Computed values

| compound | space group | case | theory | remark | residual resistivity ρ_0 [μΩ·cm] | specific residual resistivity of the defects ρ_0/c [μΩ cm per % of sites] |
|---|---|---|---|---|---|---|
| Ru | P63/mmc | randomly distributed Al_Ru substitutional defects, c = 6.2/100 per lattice site, no phonons, direction-averaged | LDA + Kubo-Greenwood on PBEsol geometries | not checked against measurements | 42.3 | 6.8 |
| Al2Au | Fm-3m | randomly distributed Al_Au substitutional defects, concentration 17% on the gold sublattice, 5.8 per 100 sites overall, frozen ions, orientationally averaged | PBEsol + Kubo-Greenwood | not checked against measurements; spin-orbit coupling, which is left out, would probably raise it | 14.6 | 2.5 |
| NbAl3 | I4/mmm | randomly distributed Al_Nb substitutional defects, tetragonal D022, Nb-site defect fraction 12%, equivalent to 3.1 in every 100 lattice sites, static atoms, orientationally averaged | r2SCAN + Kubo-Greenwood on PBEsol geometries | not checked against measurements; the host has few or slow carriers, so it may be off severalfold | 298 | 95 |
| RuSi | Pm-3m | random distribution of interstitial oxygen, c = 6.1/100 per lattice site, no phonons, direction-averaged | r2SCAN + Kubo-Greenwood on PBEsol geometries | not checked against measurements | 162 | 26 |
| AlMo3 | Pm-3n | random distribution of interstitial oxygen, c = 6.2/100 per lattice site, no phonons, direction-averaged | r2SCAN + Kubo-Greenwood on PBEsol geometries | not checked against measurements | 103 | 16 |
| Ta | Im-3m | randomly distributed Al_Ta substitutional defects, c = 12.0/100 per lattice site, no phonons, direction-averaged | LDA + Kubo-Greenwood on PBEsol geometries | not checked against measurements | 57.2 | 4.8 |
| ZrN | Fm-3m | N lattice sites left vacant at random, concentration 24% on the nitrogen sublattice, 12.0 per 100 sites overall, frozen ions, orientationally averaged | PBEsol + Kubo-Greenwood | not checked against measurements | 135 | 11 |
| HfAl3 | I4/mmm | Hf lattice sites left vacant at random, tetragonal D022, Hf-site defect fraction 25%, equivalent to 6.2 in every 100 lattice sites, static atoms, orientationally averaged | PBEsol + Kubo-Greenwood | not checked against measurements | 121 | 19 |